First-principles data

Cu₂ZnGeS₂Te₂ [No. 42], neutral Zn_Te, 32-site supercell / r²SCAN / density of states within about 0.4 eV of the Fermi level: 0.142 states/eV per atom
BaInGa₂Ge [No. 5], (100)-oriented surface, t_film = 4.8 Å / MACE-MPA-0 (machine-learned potential) / surface energy: 0.44 J/m2
AgCu₂Al₅ [No. 8], Ga_Al (next to 3 Ag, 5 Al and 5 Cu), 1 of 15 replaced / DFT-LDA / density of states within about 0.4 eV of the Fermi level: 0.287 states/eV per atom
Zr₂VAl₃ [No. 166], neutral v_Zr, 24-site supercell / GGA-PBEsol (remark: doubtful) / net spin moment of the cell: 0.705 μB